Simulation summary

According to r²SCAN+rVV10, C14H14Cl2Zr (C2/c) has a zz component of the Zr electric-field-gradient tensor in its principal axis system of 1.31 ×10²¹ V/m², a ηQ(Zr) of 0.43, a Zr NQCC (absolute value) of 5.58 MHz, a highest-frequency Zr NQR line of 1.62 MHz, a zz component of the Cl electric-field-gradient tensor in its principal axis system of 8.31 ×10²¹ V/m² and a ηQ(Cl) of 0.84.
According to r2SCAN, AuRhNiZr (Pmmm) has a zz component of the Zr electric-field-gradient tensor in its principal axis system of -0.91 ×10²¹ V/m², a ηQ(Zr) of 0.78, a Zr NQCC (absolute value) of 3.87 MHz, a highest-frequency Zr NQR line of 1.06 MHz, a zz component of the Ni electric-field-gradient tensor in its principal axis system of -2.75 ×10²¹ V/m² and a ηQ(Ni) of 0.56.